InGaZnO4 with an amorphous structure, Zn atom (neighbours O at 1.89, 2.06, 2.07, 2.07 and 2.31 Å; nearest metal In at 2.98 Å; 3.09 Å from the defect) at interstitial H (charge +1; as a hydroxyl; nearest metals Zn at 2.3 Å, In at 2.5 Å, Zn at 2.6 Å, Ga at 2.6 Å and Zn at 2.8 Å)
functional: r²SCAN ΔSCF
remark: not checked against measurements; a learned potential made the glass; without the cell's charged background, about 0.2 eV higher per unit of positive charge
Zn 2p binding energy relative to the average for zinc in the defect-free film: 0.41 eV